DFT results

amorphous In-Ga oxide (In:Ga = 3:1), In atom (bonded to 6 O at 2.14 to 2.27 Å), defect-free, quenched sample 5
functional: r²SCAN with semicore states
remark: such values missed their lab check, which had only other elements; a learned potential made the glass
¹¹⁵In quadrupolar coupling constant C_Q: 151 MHz

a-In-Ga-O (cation ratio In:Ga = 2:1), In atom (bonded to 6 O; 3.90 Å from the defect) at an O vacancy (charge 0; the missing O was bonded to 1 In and 2 Ga; nearest metals Ga at 1.5 Å, In at 2.1 Å, Ga at 2.1 Å, In at 3.0 Å and In at 3.5 Å)
functional: HSE06 on r²SCAN geometries
remark: such values missed their lab check, which had only other elements; a learned potential made the glass
¹¹⁵In quadrupolar coupling constant C_Q: -128 MHz

amorphous In-Ga-Zn oxide (In:Ga:Zn = 10:1:1), In atom (bonded to 5 O; 2.89 Å from the defect) (the lower in coupling of 2 such) at interstitial H (charge -1; as H on metal; nearest metals In at 1.8 Å, Ga at 2.3 Å, In at 2.9 Å, In at 2.9 Å and In at 3.7 Å)
functional: HSE06 on r²SCAN geometries
remark: such values missed their lab check, which had only other elements; a learned potential made the glass; usually not the lowest form at this charge
¹¹⁵In quadrupolar coupling constant C_Q: -238 MHz

a-In-Zn-O (cation ratio In:Zn = 2:1), In atom (bonded to 4 O; 3.09 Å from the defect) at interstitial H (charge -1; as a hydroxyl; nearest metals Zn at 2.4 Å, Zn at 2.5 Å, Zn at 2.5 Å, Zn at 2.6 Å and In at 3.0 Å)
functional: DFT (r2SCAN)
remark: such values missed their lab check, which had only other elements; a learned potential made the glass; it may ionize in a larger cell; metals trap two of the electrons, and in HSE06 such forms are almost never as stable as charge +1
¹¹⁵In quadrupolar coupling constant C_Q: -256 MHz
ηQ: 0.72

a-In–Ga–Zn–O with cation ratio In:Ga:Zn = 2:3:1, In atom (bonded to 5 O; 2.74 Å from the defect) at interstitial H (charge +1; as a hydroxyl; nearest metals Ga at 2.6 Å, Zn at 2.6 Å, In at 2.7 Å, In at 2.7 Å and In at 2.7 Å)
functional: LAK on r²SCAN geometries
remark: such values missed their lab check, which had only other elements; a learned potential made the glass; the structure isn't a minimum in HSE06; includes a lasting rearrangement of the glass
¹¹⁵In quadrupolar coupling constant C_Q: 232 MHz

a-In–Ga–Zn–O with cation ratio In:Ga:Zn = 3:1:1, In atom (bonded to 5 O; 3.60 Å from the defect) at an O vacancy holding two H (charge +2; as one H on metal and a hydroxyl; the missing O was bonded to 1 In and 2 Ga; nearest metals Ga at 1.9 Å, Ga at 2.2 Å, In at 2.8 Å, In at 3.4 Å and In at 3.5 Å)
functional: LAK on r²SCAN geometries
remark: such values missed their lab check, which had only other elements; a learned potential made the glass
¹¹⁵In quadrupolar coupling constant C_Q: 57 MHz

a-In-Zn-O (cation ratio In:Zn = 1:2), In atom (bonded to 6 O at 2.11 to 2.29 Å), defect-free quenched configuration #6
functional: r²SCAN with semicore states
remark: such values missed their lab check, which had only other elements; a learned potential made the glass
¹¹⁵In quadrupolar coupling constant C_Q: -149 MHz

a-In–Ga–Zn–O with cation ratio In:Ga:Zn = 1:4:1, In atom (bonded to 6 O; 3.43 Å from the defect) at interstitial H (charge -1; as H on metal; nearest metals In at 1.9 Å, Ga at 1.9 Å, Zn at 2.6 Å, Ga at 2.8 Å and Zn at 3.1 Å)
functional: HSE06 on r²SCAN geometries
remark: such values missed their lab check, which had only other elements; a learned potential made the glass; usually not the lowest form at this charge; includes a lasting rearrangement of the glass
¹¹⁵In quadrupolar coupling constant C_Q: 99 MHz

a-In-Ga-O (cation ratio In:Ga = 1:2), In atom (bonded to 5 O; 3.76 Å from the defect) at an O vacancy (charge +2; the missing O was bonded to 2 In and 1 Ga; nearest metals In at 2.2 Å, In at 2.3 Å, Ga at 2.8 Å, Ga at 3.3 Å and Ga at 3.5 Å)
functional: HSE06 on r²SCAN geometries
remark: such values missed their lab check, which had only other elements; a learned potential made the glass; includes a lasting rearrangement of the glass
¹¹⁵In quadrupolar coupling constant C_Q: 217 MHz

amorphous In-Ga-Zn oxide (In:Ga:Zn = 3:2:1), In atom (neighbours O at 2.05, 2.08, 2.09, 2.13 and 2.61 Å; nearest metal Ga at 3.18 Å; 2.47 Å from the defect) at an O vacancy (charge +2; the missing O was bonded to 2 In, 1 Ga and 1 Zn; nearest metals In at 2.5 Å, Zn at 2.5 Å, In at 2.6 Å, Ga at 3.1 Å and Ga at 3.1 Å)
functional: LAK on r²SCAN geometries
remark: such values missed their lab check, which had only other elements; a learned potential made the glass
¹¹⁵In quadrupolar coupling constant C_Q: -248 MHz
ηQ: 0.45

a-In–Ga–Zn–O with cation ratio In:Ga:Zn = 2:1:2, In atom (bonded to 4 O and 1 H; to 6 O without the defect; 1.92 Å from the defect) at an O vacancy holding one H (charge -1; as H on metal; the missing O was bonded to 3 In and 1 Ga; nearest metals Ga at 1.8 Å, In at 2.2 Å, In at 2.4 Å, In at 2.5 Å and Ga at 3.4 Å)
functional: DFT (r2SCAN)
remark: such values missed their lab check, which had only other elements; a learned potential made the glass; it may ionize in a larger cell; metals trap two of the electrons, and in HSE06 such forms are almost never as stable as charge +1
¹¹⁵In quadrupolar coupling constant C_Q: 237 MHz
ηQ: 0.10

amorphous In₂O₃ (a-In₂O₃), In atom (bonded to 6 O at 2.10 to 2.33 Å), defect-free quenched configuration #5
functional: r²SCAN with semicore states
remark: such values missed their lab check, which had only other elements; a learned potential made the glass
¹¹⁵In quadrupolar coupling constant C_Q: 214 MHz

a-In-Zn-O (cation ratio In:Zn = 5:1), In atom (neighbours O at 2.10, 2.11, 2.20 and 2.21 Å; H at 1.83 Å; nearest metal Zn at 3.18 Å; 1.83 Å from the defect) at two interstitial H from a split H2 (charge 0; as one H on metal and a hydroxyl; the metals nearest to either H are In at 1.8 Å, Zn at 2.3 Å, Zn at 2.4 Å, In at 2.8 Å and In at 2.8 Å)
functional: LAK on r²SCAN geometries
remark: such values missed their lab check, which had only other elements; a learned potential made the glass
¹¹⁵In quadrupolar coupling constant C_Q: -266 MHz
ηQ: 0.19

a-In–Ga–Zn–O with cation ratio In:Ga:Zn = 1:2:1, In atom (bonded to 4 O; to 5 O without the defect; 2.87 Å from the defect) at an O vacancy (charge 0; the missing O was bonded to 1 In, 1 Ga and 1 Zn; nearest metals Ga at 1.7 Å, Zn at 1.7 Å, In at 2.9 Å, Ga at 3.1 Å and Ga at 3.2 Å)
functional: HSE06 on r²SCAN geometries
remark: such values missed their lab check, which had only other elements; a learned potential made the glass; includes a lasting rearrangement of the glass; the sign means little, as η is near 1
¹¹⁵In quadrupolar coupling constant C_Q: 189 MHz

amorphous In-Ga-Zn oxide (In:Ga:Zn = 2:1:3), In atom (bonded to 5 O; to 6 O without the defect; 2.04 Å from the defect) at an O vacancy (charge 0; the missing O was bonded to 1 In, 1 Ga and 2 Zn; nearest metals Zn at 1.6 Å, Zn at 1.6 Å, In at 2.0 Å, Ga at 2.3 Å and Zn at 3.3 Å)
functional: LAK on r²SCAN geometries
remark: such values missed their lab check, which had only other elements; a learned potential made the glass
¹¹⁵In quadrupolar coupling constant C_Q: 260 MHz

a-In–Ga–Zn–O with cation ratio In:Ga:Zn = 5:1:6, In atom (bonded to 5 O; 2.61 Å from the defect) at interstitial H (charge +1; as a hydroxyl; nearest metals Zn at 2.2 Å, In at 2.5 Å, Zn at 2.5 Å, In at 2.5 Å and In at 2.6 Å)
functional: LAK on r²SCAN geometries
remark: such values missed their lab check, which had only other elements; a learned potential made the glass; the sign means little, as η is near 1
¹¹⁵In quadrupolar coupling constant C_Q: -176 MHz

a-In-Zn-O (cation ratio In:Zn = 1:1), In atom (bonded to 5 O and 1 H; to 5 O without the defect; 2.15 Å from the defect) at an O vacancy with one H 2.0 Å away (charge -1; as H on metal; the missing O was bonded to 1 In and 3 Zn; the metals nearest to the vacant site are In at 1.6 Å, Zn at 1.9 Å, Zn at 2.1 Å, Zn at 2.6 Å and Zn at 3.3 Å)
functional: DFT (r2SCAN)
remark: such values missed their lab check, which had only other elements; a learned potential made the glass; it may ionize in a larger cell; metals trap two of the electrons, and in HSE06 such forms are almost never as stable as charge +1
¹¹⁵In quadrupolar coupling constant C_Q: -161 MHz
ηQ: 0.62

amorphous InGaZnO4 (cooled at 3 K/ps), In atom (with a share of the trapped electrons; neighbours O at 2.07, 2.14, 2.20, 2.28 and 2.43 Å; nearest metal In at 2.85 Å; 1.89 Å from the defect) at an O vacancy with one H 2.9 Å away (charge -1; as H on metal; the missing O was bonded to 3 In; the metals nearest to the vacant site are In at 1.9 Å, In at 1.9 Å, In at 2.0 Å, Zn at 2.9 Å and Ga at 3.5 Å)
functional: HSE06 on r²SCAN geometries
remark: such values missed their lab check, which had only other elements; a learned potential made the glass; metals trap two of the electrons, and in HSE06 such forms are almost never as stable as charge +1; includes a lasting rearrangement of the glass; the sign means little, as η is near 1
¹¹⁵In quadrupolar coupling constant C_Q: 125 MHz
ηQ: 0.97

a-In-Ga-O (cation ratio In:Ga = 1:5), In atom (bonded to 6 O; 3.39 Å from the defect) at interstitial H (charge +1; as a hydroxyl; nearest metals Ga at 2.3 Å, Ga at 2.5 Å, Ga at 2.5 Å, Ga at 2.7 Å and Ga at 3.2 Å)
functional: HSE06 on r²SCAN geometries
remark: such values missed their lab check, which had only other elements; a learned potential made the glass
¹¹⁵In quadrupolar coupling constant C_Q: 226 MHz